Simulation summary

Crystal & Symmetry & Theory & Result \\
\hline
orthorhombic ScHf₄In & #65 & DFT-r2SCAN & net moment 0.08 μB per atom \\
LaZr9O20 & P1 & DFT-r2SCAN & hole mass (at 22° from a) 6.5 m_e; hole mass (at 24° from [1−11]) 9.0 m_e; hole mass (at 18° from [1−1−1]) 16 m_e \\
Pb2Gd2O7 & Fd-3m & DFT-r2SCAN & largest spin moment within a sphere 6.87 μB; mean spin splitting in the top 1 eV of filled states 0.038 eV; mean spin splitting in the bottom 1 eV of empty states 0.006 eV; best other order less best altermagnet 0.0 meV per magnetic atom \\
monoclinic C₆H₁₈O₆P₃RuS₆ & #15 & r2SCAN+rVV10 & mean Bader basin volume (Ru) 14.2 Å³; mean Bader basin volume (H) 6.6 Å³; mean Bader basin volume (C) 9.1 Å³; mean Bader basin volume (P) 6.3 Å³; mean Bader basin volume (O) 14.6 Å³; mean Bader basin volume (S) 29.3 Å³ \\
trigonal Ti₃Ir₂Zn & #164 & DFT-r2SCAN & width of hyperbolic range 0.00 eV; mean interband ε2 from 800 to 2500 nm 39 \\
YPt2In2 & P-3m1 & DFT-r2SCAN & interband ε2 (3 eV) 14; interband ε2 (5 eV) 8.1 \\
BaFeO4 & Pnma & DFT-HSE06 & calculated band gap 3.27 eV \\
orthorhombic Y₂CuTiS₅ & #36 & DFT-r2SCAN & mean Bader charge (Y) 2.02 e; mean Bader charge (Cu) 0.48 e; mean Bader charge (Ti) 1.66 e; mean Bader charge (S) -1.24 e \\
BaCo3(P2O7)2 & P21/c & r2SCAN+U & hole mass (along b) 10 m_e; hole mass (at 7° from [10−1]) 11 m_e; hole mass (at 7° from [101]) 16 m_e \\
rhombohedral Na₄U₃HfN₈ & #166 & DFT-r2SCAN & electrons per atom (filled shells, N 2p) 3.9; band centre from the valence band top (filled shells, N 2p) -2.98 eV \\
orthorhombic La₃Cu₂Sn₂ & #71 & DFT-r2SCAN & calculated band gap 0.00 eV \\
orthorhombic Zr₃FeIr₂ & #65 & DFT-r2SCAN & energy of formation -0.65 eV per atom \\
Rh3Sb & I4/mmm & DFT-r2SCAN & energy of formation -0.22 eV per atom \\
tetragonal Cs₃PdH₇ & #127 & DFT-r2SCAN & mean Bader basin volume (Cs) 39.2 Å³; mean Bader basin volume (Pd) 19.0 Å³; mean Bader basin volume (H) 11.9 Å³ \\
LaAl2Ge2 & P-3m1 & DFT-r2SCAN & energy of formation -0.55 eV per atom \\
AgCd3PS6 & Cc & DFT-r2SCAN & electron density of states mass 0.40 m_e; effective density of conduction states at 300 K 6.4e+18 per cm³; distance to the next conduction band 0.30 eV; hole mass 1.8 m_e; hole density of states mass 3.6 m_e; effective density of valence states at 300 K 1.7e+20 per cm³ \\
TlFeBr4 & I41/amd & r2SCAN+U+rVV10 & net moment 0.00 μB per atom \\
TiRuOsSi & F-43m & DFT-HSE06 & calculated band gap 0.73 eV \\
orthorhombic BaMg₂Al & #63 & DFT-r2SCAN & states at the Fermi level 0.60 per eV per atom \\
monoclinic C₁₅H₁₅NO & #4 & r2SCAN+rVV10 & volume 9.1 Å³ per atom \\
monoclinic Nd₂GeO₅ & #14 & DFT-r2SCAN & electron density of states mass 0.47 m_e; effective density of conduction states at 300 K 8e+18 per cm³; distance to the next conduction band 0.37 eV; hole mass 6.6 m_e; hole density of states mass 6.1 m_e; effective density of valence states at 300 K 3.8e+20 per cm³ \\
monoclinic NaY(CO₃)₂ (sodium yttrium double carbonate) & #15 & r2SCAN with spin–orbit coupling & valence spin splitting 0.00 meV; valence spin splitting coefficient α 0.00 eV Å; conduction spin splitting 0.00 meV; conduction spin splitting coefficient α 0.00 eV Å \\
orthorhombic Ti₄Pd₅Al & #47 & DFT-r2SCAN & electrons per atom (filled shells, Ti 3d) 2.8; band centre from the Fermi level (filled shells, Ti 3d) -1.85 eV; electrons per atom (filled shells, Pd 4d) 9.2; band centre from the Fermi level (filled shells, Pd 4d) -3.91 eV; electrons per atom (filled shells, Al 3p) 2.3; band centre from the Fermi level (filled shells, Al 3p) -3.71 eV \\
tetragonal BiIn₃Te₄ & #139 & r2SCAN+rVV10 & shear modulus 14.4 GPa; Young's modulus 39.1 GPa; Poisson ratio 0.36; density 7.13 g/cm³; hydrostatic bulk modulus 46.9 GPa; universal anisotropy index 0.72 \\
tetragonal Rb₄H₂S & #141 & r2SCAN+rVV10 & gap slope with pressure 90.4 meV/GPa; calculated gap slope with log volume -1.38 eV; calculated least direct gap slope with log volume -1.54 eV; hydrostatic bulk modulus 15.3 GPa \\
cubic YScCuIn & #216 & DFT-r2SCAN & wavelength (dip in reflectance) 520 nm; reflectance (dip in reflectance) 39 % \\
monoclinic Mn₂(SO₄)(OH)₂ & #15 & r2SCAN+U & electron density of states mass 0.49 m_e; effective density of conduction states at 300 K 8.6e+18 per cm³; distance to the next conduction band of its spin 1.01 eV; hole mass 6.6 m_e; hole density of states mass 7.7 m_e; effective density of valence states at 300 K 5.4e+20 per cm³ \\
orthorhombic (NO₂)PF₆ & #65 & r2SCAN+rVV10 & electron density of states mass 10 m_e; effective density of conduction states at 300 K 8.1e+20 per cm³; distance to the next conduction band 0.11 eV; hole mass 13 m_e; hole density of states mass 16 m_e; effective density of valence states at 300 K 1.7e+21 per cm³ \\
monoclinic Ra₂Mn(OH)₆ & #14 & r2SCAN+U & electrons per atom (filled shells, Mn 3d) 5.2; band centre from the valence band top (filled shells, Mn 3d) -2.46 eV; electrons per atom (filled shells, O 2p) 5.2; band centre from the valence band top (filled shells, O 2p) -3.77 eV; electrons per atom (filled shells, H 1s) 0.3; band centre from the valence band top (filled shells, H 1s) -6.58 eV \\
orthorhombic Ca₂LaTaN₄ & #31 & DFT-r2SCAN & bulk modulus 93 GPa \\
cubic Y₂RuCu & #225 & DFT-r2SCAN & plasma frequency 5.15 eV; rms Fermi velocity 6.18 ×10⁵ m/s; resistivity times mean free path 11.6 ×10⁻¹⁶ Ω m² \\
VAsO2Cl & P21/m & r2SCAN+U & distance to the next valence band of its spin 0.06 eV \\